DFT results

Formula; Space group; Method; Mean net atomic charge of Ca from Bader analysis [e]; Mean net atomic charge of Pd from Bader analysis [e]; Mean net atomic charge of Ga from Bader analysis [e]
Ca2PdGa10; I4/mmm; r²SCAN; 1.40; -0.96; -0.18